DFT results

CH2CH* → CH2* + CH* on Al/Co-terminated CoAl(110)
functional: rev-vdW-DF2
remark: not checked against measurements
reaction energy at infinite separation of the adsorbed species: 0.18 eV

zincblende GaP (F-43m), gallium monovacancy (V_Ga), lowest-energy configuration for each charge state
functional: DFT-HSE06
remark: not checked against measurements
lowest principal value of the elastic dipole tensor for q = -2, EF = E_VBM (positive = expansive): -9.7 eV
middle eigenvalue of the elastic dipole tensor, charge state -2, EF at the valence band maximum (positive for lattice expansion): -3.7 eV
maximum eigenvalue of the elastic dipole tensor Pij for q = -2 and EF = E_VBM (positive = expansive): -3.7 eV

bare AlN(10-10), O atom (in ClMoO2; bonded to Mo, and to Al of the surface) of reacted MoO2Cl2 (split into ClMoO2 (on Al and N) and Cl (on Al)), coverage 1.08 per nm²
functional: r2SCAN ΔSCF on r2SCAN+rVV10 geometries
remark: its lab check passed, but had no case like this; other products may be lower
O 1s XPS peak position on a binding-energy scale zeroed at the adsorbate-free surface's vacuum level and calibrated with one measured line: 535.20 eV

Ga DB (As_2O back-bonded) near Al2O3/In0.5Ga0.5As(001) with cation termination, 0.4 Å into the In0.5Ga0.5As from interface 1, its upper cation-terminated (001) face against Al2O3
functional: DFT-HSE06
remark: one site in one model
total spin magnetic moment (q = +1): 0.00 Bohr magnetons
shortest bond length of the Ga atom, to O, charge state +1: 1.83 Å
IAO charge of the Ga atom, charge state +1: 0.63 e

third transition state in the aqueous cleavage of the B-O bond of B(OH)2-OPO(OH)2 (a cluster model of borophosphosilicate glass) by water (helped by H3PO4), 3 further explicit waters, etchant at 1 mol/L, associative path; at this point: B-O breaks
functional: ωB97M-V/SMD//B3LYP-D4
Wiberg bond index of the B–O bond to the leaving group: 0.35
central B atomic charge (IAO): 0.92 e
partial charge on the leaving oxygen from intrinsic atomic orbital analysis: -0.92 e

amorphous Ta2O5 with 4.7 OH per nm², surface O atom (bonded to 2 Ta, and to Ti of the adsorbate; 1.7 Å below the adsorbate-free surface's top heavy atom) beside the adsorbed product of the step O-H* + Ti(NMe2)4 → O-Ti(NMe2)3* + HNMe2, coverage 0.79 per nm²
functional: r2SCAN ΔSCF on r2SCAN+rVV10 geometries
remark: its lab check passed, but had no case like this; one small patch, and a learned potential made the glass; the surface is metastable, as it has a lower form; the product may have lower forms
O 1s XPS peak position on a binding-energy scale zeroed at the adsorbate-free surface's vacuum level and calibrated with one measured line: 535.04 eV
binding energy offset of the oxygen 1s photoemission peak from the substrate's own peak: -0.19 eV
O 1s CLS in the initial-state approximation, relative to the substrate peak: -0.19 eV
ΔBE_final(O 1s) vs. substrate peak: 0.00 eV

isolated neutral Co–Y atom pair, lowest-energy electronic solution found, vs. two non-interacting atoms
functional: scalar-relativistic MP2
remark: not checked against measurements
interaction potential at an internuclear distance of 0.35 Å: 4660.2 eV
interaction potential at an internuclear distance of 0.4 Å: 3239.5 eV
interaction potential at an internuclear distance of 0.45 Å: 2324.1 eV
interaction potential at an internuclear distance of 0.5 Å: 1694.8 eV
interaction potential at an internuclear distance of 0.6 Å: 952.8 eV
interaction potential at an internuclear distance of 0.7 Å: 530.6 eV

SiO2 on Si(110), Si atom (bonded to 1 H at 1.65 Å and 4 Si at 2.34 to 2.53 Å; bonded to the added H; 4.5 Å into the Si from the interface) at interstitial H (charge -1; 4.5 Å into the Si from the interface) in a stack
functional: r2SCAN ΔSCF on HSE06 geometries
remark: atoms' shifts narrowly missed their lab check; one small model of the interface; the frozen core made Si's shifts 12% too large in test molecules
Si 2p binding energy shift with respect to the average in the interior of defect-free silicon: -0.40 eV

zincblende InP, silicon on the phosphorus site (Si_P), lowest-energy configuration for each charge state
functional: DFT-r2SCAN
one third of the trace of the isotropic elastic dipole tensor, Tr(P)/3, in the -1 charge state with the Fermi energy at the valence-band edge (positive if the defect expands the lattice): 1.9 eV

hydroxylated (-111) surface of monoclinic HfO2 with 2.3 terminal and 2.3 bridging OH groups per nm², C atom (bonded to H, C and N; one of 2 alike) of intact adsorbed 1,3-dimethylimidazol-2-ylidene, surface coverage 0.76 nm⁻²
functional: r2SCAN+rVV10
C–H bond length: 1.08 Å
interatomic distance between bonded C atoms: 1.35 Å
C–N bond length: 1.38 Å
vertical distance above the highest heavy atom of the adsorbate-free surface: 2.9 Å

(101) surface of α-cristobalite SiO2 with a single-silanol density of 4.9 nm⁻², N atom (in C5H15N2Si; bonded to 2 C and Si; accepting an H bond from O) of the adsorbed product of the step O-H* + SiMe2(NMe2)2 → O-SiMe(NMe2)2* + CH4, surface coverage 0.61 nm⁻²
functional: r2SCAN on r2SCAN+rVV10 geometries
remark: the product may have lower forms
ground-state q_Bader(N): -1.52 e
final-state Bader charge of N, including the core-hole charge: -1.33 e
Bader electron gain ΔN of the adsorbate in response to core ionization (overestimates the transferred charge): 0.12

one Ag atom on free-standing monolayer 1T-PtS2 with one S vacancy in the upper face, where it lands from above
functional: r2SCAN+rVV10
Ag Bader charge: 0.35 e
m_Hirshfeld(Ag): 0.06 Bohr magnetons
total spin magnetic moment: 1 Bohr magnetons
minimum Ag–Pt distance: 2.66 Å

gas-phase reaction SiI3CH2CHCH2 → CH2CHCH2 + SiI3
functional: a collision-limit estimate on PBE0-D3(BJ) with Lindemann falloff
remark: not checked against measurements
log₁₀ kub (s⁻¹), upper bound at T = 300 °C and p(N2) = 100 Pa: -5.4

Cl segregated to the coincidence interface between Rh(111) and TiN(001), substituting on the most open Rh site, one solute atom per 1.00 nm², matched at 16:11 surface cells, rotated by 4.3°, TiN strained by 2.4% and -0.8%
functional: DFT-r2SCAN
remark: not checked against measurements; an idealized interface, with no sites tried inside the TiN
solute binding energy relative to a substitutional site in bulk Rh, negative if bound: -0.74 eV

wurtzite Al0.75Sc0.25N with B on 8.33% of the cation sites, (0001) film at +1% biaxial strain, one quasi-random Al32Sc12B4N48 cell, single domain
functional: DFT-r2SCAN
remark: not checked against measurements
piezoelectric tensor component e33: 2.44 C/m²
piezoelectric tensor component e31: -0.54 C/m²
piezoelectric tensor component e15: -0.17 C/m²
effective e31 of a clamped film: -1.83 C/m²

gas-phase reaction cyclo[C(CH(CH3)2)CH2CH2CH(CH3)CH2CH] → cyclo[C(CH(CH3)2)CHCH2CH(CH3)CHCH] + H2
functional: rev-vdW-DF2//PBE0-D3(BJ)
remark: the same calculation in ωB97M-V missed its lab check on main-group barriers
ΔH‡ at 298 K for one step: 217.9 kJ/mol